According to BEEF-vdW on rev-vdW-DF2 geometries, an ordered monolayer of the alcohol C10H5F17O (R-OH → RO* + H*, R = 1H,1H,2H,2H-perfluorodecyl, H* on a surface anion) on uncovered (10-10) surface of hexagonal wurtzite-type ZnO (surface density 1.99 molecules per nm², 1 in each cell) (remark: this kind of calculation missed its lab check; such changes were mostly too negative) has a surface-dipole contribution to the work function change on coating (vacuum-level step, no band bending) of -0.45 eV.
According to BEEF-vdW on rev-vdW-DF2 geometries, an ordered monolayer of the carboxylic acid C3H6O2 (R-COOH → RCOO* + H*, R = ethyl, H* on a surface anion) on pristine (110) surface of rutile TiO₂ (surface density 3.49 molecules per nm², 2 in each cell) (remark: this kind of calculation missed its lab check; sensitive to the slab's thickness; such changes were mostly too negative; protons moved, so the layer isn't quite the equation's product) has a surface-dipole contribution to the work function change on coating (vacuum-level step, no band bending) of -1.81 eV.
According to optB88-vdW on rev-vdW-DF2 geometries, an ordered monolayer of the amine C8H19N (R-NH2 → RNH2*, R = octyl) on bare GaN(10-10) surface (surface density 2.43 molecules per nm², 2 in each cell) (remark: this kind of calculation missed its lab check; such changes were mostly too negative; protons moved, so the layer isn't quite the equation's product) has a surface-dipole contribution to the work function change on coating (vacuum-level step, no band bending) of -0.87 eV.
At the BEEF-vdW on rev-vdW-DF2 geometries level, an ordered monolayer of the thiol C12H23F3S (R-SH → RS* + ½ H2, R = 12,12,12-trifluorododecyl) on pristine (111) facet of Ag (surface density 3.47 molecules per nm², 1 in each cell) (remark: this kind of calculation missed its lab check; without the metal adatoms that real thiolates bind; such changes were mostly too negative) shows a work function difference (coated minus uncoated) of 0.62 eV.
At the rev-vdW-DF2 level, an ordered monolayer of the phosphonic acid C10H6F17O3P (R-PO(OH)2 → RPO3H* + ½ H2, R = 1H,1H,2H,2H-perfluorodecyl) on bare θ-TaN(0001), ending in Ta (3.84 molecules per nm², 2 per cell) (remark: this kind of calculation missed its lab check; such changes were mostly too negative; a head's P has sunk onto the metal, so it's no plain phosphonate; a packing that reacted further is lower, so the layer may not last; a proton has passed between the heads, so the equation gives their average form) shows a work function difference (coated minus uncoated) of -0.21 eV.
According to r2SCAN+rVV10 on rev-vdW-DF2 geometries, an ordered monolayer of the silanetriol C18H40O3Si (O-H* + R-Si(OH)3 → O-Si(OH)2R* + H2O, R = octadecyl) on hydroxylated monoclinic HfO2(001), with 7.6 bridging OH per nm² (3.79 molecules per nm², 1 per cell) (remark: this kind of calculation missed its lab check; such changes were mostly too negative; the silanes aren't cross-linked) has a surface-dipole contribution to the work function change on coating (vacuum-level step, no band bending) of -0.58 eV.
According to optB88-vdW on rev-vdW-DF2 geometries, an ordered monolayer of the amine C18H39N (R-NH2 → RNH2*, R = octadecyl) on bare MgO(100) surface (surface density 3.79 molecules per nm², 1 in each cell) (remark: this kind of calculation missed its lab check; such changes were mostly too negative) has a surface-dipole contribution to the work function change on coating (vacuum-level step, no band bending) of -1.31 eV.
According to rev-vdW-DF2, an ordered monolayer of the alcohol C4H10O (R-OH → RO* + H*, R = butyl, H* on a surface anion) on bare β-Ga2O3(010) (4.37 molecules per nm², 3 per cell) (remark: this kind of calculation missed its lab check; such changes were mostly too negative; includes a rearrangement of the surface) has a surface-dipole contribution to the work function change on coating (vacuum-level step, no band bending) of -1.25 eV.
According to BEEF-vdW on rev-vdW-DF2 geometries, an ordered monolayer of the phosphonic acid C11H26NO3P (R-PO(OH)2 → RPO3H* + H*, R = 11-aminoundecyl, H* on a surface anion) on bare rutile SnO2(110) (3.11 molecules per nm², 2 per cell) (remark: this kind of calculation missed its lab check; sensitive to the slab's thickness; such changes were mostly too negative; a proton has passed between the heads, so the equation gives their average form) has a surface-dipole contribution to the work function change on coating (vacuum-level step, no band bending) of -1.29 eV.
At the rev-vdW-DF2 level, an ordered monolayer of the sulfonic acid C12H26O3S (R-SO3H → RSO3* + H*, R = dodecyl, H* on a surface anion) on uncoated hexagonal La₂O₃ (0001) (surface density 3.74 molecules per nm², 2 in each cell) (remark: this kind of calculation missed its lab check; such changes were mostly too negative; includes a rearrangement of the surface) shows a surface-dipole contribution to the work function change on coating (vacuum-level step, no band bending) of -1.12 eV.
At the rev-vdW-DF2 level, an ordered monolayer of the alkyne C14H26 (R-C≡CH → RCC* + ½ H2, R = dodecyl) on pristine (111) facet of Rh (surface density 5.36 molecules per nm², 1 in each cell) (remark: this kind of calculation missed its lab check; such changes were mostly too negative) shows a work function difference (coated minus uncoated) of -1.53 eV.
According to BEEF-vdW on rev-vdW-DF2 geometries, an ordered monolayer of the thiol C10H5F17S (R-SH → RS* + H*, R = 1H,1H,2H,2H-perfluorodecyl, H* on a surface anion) on pristine (110) surface of rutile GeO₂ (surface density 2.24 molecules per nm², 2 in each cell) (remark: this kind of calculation missed its lab check; sensitive to the slab's thickness; such changes were mostly too negative) has a surface-dipole contribution to the work function change on coating (vacuum-level step, no band bending) of -0.75 eV.
According to rev-vdW-DF2, an ordered monolayer of the sulfonic acid C10H5F17O3S (R-SO3H → RSO3* + ½ H2, R = 1H,1H,2H,2H-perfluorodecyl) on bare Au(111) (2.75 molecules per nm², 1 per cell) (remark: this kind of calculation missed its lab check; such changes were mostly too negative; without the herringbone reconstruction) has a work function difference (coated minus uncoated) of 0.67 eV.
At the BEEF-vdW on rev-vdW-DF2 geometries level, an ordered monolayer of the phosphonic acid C6H7O3P (R-PO(OH)2 → RPO3H* + ½ H2, R = phenyl) on pristine (0001) facet of Re (surface density 4.36 molecules per nm², 2 in each cell) (remark: this kind of calculation missed its lab check; such changes were mostly too negative) shows a work function difference (coated minus uncoated) of -2.55 eV.
According to r2SCAN+rVV10 on rev-vdW-DF2 geometries, an ordered monolayer of the thiol C4H10S (R-SH → RS* + H*, R = butyl, H* on a surface anion) on bare AlN(10-10) surface (surface density 2.59 molecules per nm², 2 in each cell) (remark: this kind of calculation missed its lab check; such changes were mostly too negative) has a surface-dipole contribution to the work function change on coating (vacuum-level step, no band bending) of -0.81 eV.
According to optB88-vdW on rev-vdW-DF2 geometries, an ordered monolayer of the carboxylic acid C9H18O2 (R-COOH → RCOO* + ½ H2, R = octyl) on bare RuAl(110) (3.99 molecules per nm², 1 per cell) (remark: this kind of calculation missed its lab check; r2SCAN+rVV10's magnetism here may be an artefact; such changes were mostly too negative; noisy by about 0.05 eV) has a work function difference (coated minus uncoated) of -1.41 eV.
According to rev-vdW-DF2, an ordered monolayer of the alcohol C12H26O (R-OH → RO* + ½ H2, R = dodecyl) on pristine (110) facet of Ta (surface density 5.21 molecules per nm², 2 in each cell) (remark: this kind of calculation missed its lab check; such changes were mostly too negative) has a work function difference (coated minus uncoated) of -2.54 eV.
According to r2SCAN+rVV10 on rev-vdW-DF2 geometries, an ordered monolayer of the sulfonic acid C10H5F17O3S (R-SO3H → RSO3* + ½ H2, R = 1H,1H,2H,2H-perfluorodecyl) on bare TiN(100) (2.8 molecules per nm², 1 per cell) (remark: this kind of calculation missed its lab check; such changes were mostly too negative) has a work function difference (coated minus uncoated) of 1.60 eV.
At the r2SCAN+rVV10 on rev-vdW-DF2 geometries level, an ordered monolayer of the alcohol C18H38O (R-OH → RO* + ½ H2, R = octadecyl) on pristine (111) facet of Pt (surface density 3.75 molecules per nm², 1 in each cell) (remark: this kind of calculation missed its lab check; such changes were mostly too negative) shows a work function difference (coated minus uncoated) of -1.03 eV.
At the optB88-vdW on rev-vdW-DF2 geometries level, an ordered monolayer of the carboxylic acid C12H24O3 (R-COOH → RCOO* + ½ H2, R = 11-hydroxyundecyl) on pristine (111) facet of Al (surface density 4.84 molecules per nm², 1 in each cell) (remark: this kind of calculation missed its lab check; such changes were mostly too negative; noisy by about 0.05 eV; a thicker slab binds a little more weakly; its size may be too small, as electrons may leak into the layer) shows a work function difference (coated minus uncoated) of -2.40 eV.
According to r2SCAN+rVV10 on rev-vdW-DF2 geometries, an ordered monolayer of the alkyne C12H5F17 (Ge-H* + R-C≡CH → Ge-CH=CHR*, R = 1H,1H,2H,2H-perfluorodecyl) on Ge(111), with one H on each top Ge atom (3.61 molecules per nm², 2 per cell) (remark: this kind of calculation missed its lab check; such changes were mostly too negative) has a surface-dipole contribution to the work function change on coating (vacuum-level step, no band bending) of 0.78 eV.
At the BEEF-vdW on rev-vdW-DF2 geometries level, an ordered monolayer of the sulfonic acid C4H10O3S (R-SO3H → RSO3* + ½ H2, R = butyl) on pristine (100) facet of Cu (surface density 5.26 molecules per nm², 2 in each cell) (remark: this kind of calculation missed its lab check; such changes were mostly too negative) shows a work function difference (coated minus uncoated) of -0.39 eV.
At the rev-vdW-DF2 level, an ordered monolayer of C6H6O (R-OH → RO* + ½ H2, R = phenyl) on pristine (0001) facet of Ru (surface density 4.54 molecules per nm², 2 in each cell) (remark: this kind of calculation missed its lab check; such changes were mostly too negative) shows a work function difference (coated minus uncoated) of -1.35 eV.
At the optB88-vdW on rev-vdW-DF2 geometries level, an ordered monolayer of the sulfonic acid C4H10O3S (R-SO3H → RSO3* + H*, R = butyl, H* on a surface anion) on bare RuO₂(110) surface (surface density 3.4 molecules per nm², 2 in each cell) (remark: this kind of calculation missed its lab check; r2SCAN+rVV10's magnetism here may be an artefact; such changes were mostly too negative; noisy by about 0.05 eV; without spin, though the layer may be magnetic) shows a work function difference (coated minus uncoated) of 0.04 eV.
According to BEEF-vdW on rev-vdW-DF2 geometries, an ordered monolayer of the phosphonic acid C18H39O3P (R-PO(OH)2 → RPO3H* + H*, R = octadecyl, H* on a surface anion) on bare tetragonal SrTiO3(001), TiO2-ended (surface density 2.2 molecules per nm², 2 in each cell) (remark: this kind of calculation missed its lab check; such changes were mostly too negative) has a surface-dipole contribution to the work function change on coating (vacuum-level step, no band bending) of -0.59 eV.
At the rev-vdW-DF2 level, an ordered monolayer of the carboxylic acid C9H18O2 (R-COOH → RCOO* + ½ H2, R = octyl) on bare CoSi2(111), ending in a Si-Co-Si trilayer (surface density 5.47 molecules per nm², 2 in each cell) (remark: this kind of calculation missed its lab check; such changes were mostly too negative; includes a rearrangement of the surface) shows a work function difference (coated minus uncoated) of -3.06 eV.
According to optB88-vdW on rev-vdW-DF2 geometries, an ordered monolayer of the thiol C10H5F17S (R-SH → RS* + ½ H2, R = 1H,1H,2H,2H-perfluorodecyl) on pristine (111) facet of Ir (surface density 3.14 molecules per nm², 2 in each cell) (remark: this kind of calculation missed its lab check; such changes were mostly too negative; noisy by about 0.05 eV) has a work function difference (coated minus uncoated) of -0.44 eV.
At the rev-vdW-DF2 level, an ordered monolayer of the carboxylic acid C11H5F17O2 (R-COOH → RCOO* + H*, R = 1H,1H,2H,2H-perfluorodecyl, H* on a surface anion) on Al₂O₃(1-102) (α phase, clean surface) (surface density 2.74 molecules per nm², 2 in each cell) (remark: this kind of calculation missed its lab check; such changes were mostly too negative) shows a surface-dipole contribution to the work function change on coating (vacuum-level step, no band bending) of -0.34 eV.
At the optB88-vdW on rev-vdW-DF2 geometries level, an ordered monolayer of the carboxylic acid C12H25NO2 (R-COOH → RCOO* + ½ H2, R = 11-aminoundecyl) on pristine (110) facet of W (surface density 4.72 molecules per nm², 1 in each cell) (remark: this kind of calculation missed its lab check; such changes were mostly too negative; noisy by about 0.05 eV; a carboxylate has bent over, and binds through its carbon too) shows a work function difference (coated minus uncoated) of -1.87 eV.
At the r2SCAN+rVV10 on rev-vdW-DF2 geometries level, an ordered monolayer of the sulfonic acid C10H5F17O3S (R-SO3H → RSO3* + H*, R = 1H,1H,2H,2H-perfluorodecyl, H* on a surface anion) on bare monoclinic ZrO2(-111) (3.38 molecules per nm², 3 per cell) (remark: this kind of calculation missed its lab check; such changes were mostly too negative) shows a surface-dipole contribution to the work function change on coating (vacuum-level step, no band bending) of 0.73 eV.
At the BEEF-vdW on rev-vdW-DF2 geometries level, an ordered monolayer of the alkene C9H10 (Si-H* + R-CH=CH2 → Si-CH2CH2R*, R = benzyl) on H-passivated Si(111) surface with one H per top-layer Si (surface density 3.13 molecules per nm², 2 in each cell) (remark: this kind of calculation missed its lab check; such changes were mostly too negative) shows a surface-dipole contribution to the work function change on coating (vacuum-level step, no band bending) of -0.45 eV.
According to optB88-vdW on rev-vdW-DF2 geometries, an ordered monolayer of the carboxylic acid C7H6O2 (R-COOH → RCOO* + ½ H2, R = phenyl) on bare TiC(100) surface (surface density 4.29 molecules per nm², 2 in each cell) (remark: this kind of calculation missed its lab check; such changes were mostly too negative; noisy by about 0.05 eV) has a work function difference (coated minus uncoated) of -0.76 eV.